Q: What does PBEsol give for Co2Ni6Cu2H5 [No. 164]?
A: The V/N is 7.7 A^3/atom.

Task: estimate the r²SCAN result for Ca2Ga(CN2)2N [No. 160].
Answer: V/N 13.4 A^3/atom